First-principles data

wurtzite AlN (P6<sub>3</sub>mc), complex of an interstitial H atom and a substitutional Li impurity at the Al site (H<sub>i</sub>–Li<sub>Al</sub>), q = -1, C3v / PBEsol at r2SCAN's lattice / length of the defect's H-N bond 1.026 angstrom / H...N separation between the hydrogen of the defect and the closest acceptor it points towards 2.536 angstrom / length of the defect's Li-H bond 1.753 angstrom